Simulation summary

Within DFT (LDA), GaAlO3 in R32 (remark: doubtful: it includes the strain energy of another functional's geometry) is found to have a ΔH_f of -2.73 eV per atom. Within DFT-r2SCAN, Si3GeO8 in P4/mmm is found to have a ΔH_f of -1.49 eV per atom. CoZnO2 in Cm was studied in DFT-PBEsol, where its ΔH_f equals -1.03 eV per atom. LiMo2O4 in Fd-3m was studied in DFT-PBE (remark: doubtful: it includes the strain energy of another functional's geometry), where its ΔH_f equals -1.80 eV per atom. RbLaIrO4 in I4mm was studied in DFT (LDA) (remark: doubtful: it includes the strain energy of another functional's geometry), where its ΔH_f equals -2.13 eV per atom. SrCuP in P6_3/mmc was studied in DFT-r2SCAN (remark: doubtful: it includes the strain energy of another functional's geometry), where its ΔH_f equals -0.95 eV per atom. Within PET-OMAD-S+D3(BJ) (machine-learned potential), InGaTe2 in P-3m1 is found to have a ΔH_f of -0.21 eV per atom. CaLaNi2S6 in Fm-3m was studied in DFT-PBE, where its ΔH_f equals -0.88 eV per atom. NaCoMn2O6 in C2/m was studied in PBE+U, where its ΔH_f equals -1.81 eV per atom. Within PET-OMat-S (machine-learned potential), InGaAlSb3 in P3m1 is found to have a ΔH_f of -0.12 eV per atom. TiNbCo4Al2 in Pmm2 was studied in DFT-PBE (remark: doubtful: it includes the strain energy of another functional's geometry), where its ΔH_f equals -0.22 eV per atom. Sn2GeSi in Pmm2 was studied in PW91, where its ΔH_f equals 0.12 eV per atom.